Calculations on O at an interstitial site near the interface between (11-20)-oriented 4H-SiC and its SiO2 overlayer (1.1 Å into the 4H-SiC from interface 2, bonded to 2 Si at charge 0, bonded to 2 Si at charge -2) with HISS (remark: one site in one model; its rebonding leaves an atom further out short of a bond; not converged with the cell's size; its depth differs with its charge; the same calculation in HSE06 missed its lab check) yield a -1/-2 CTL referenced to the 4H-SiC VBM of 2.73 eV.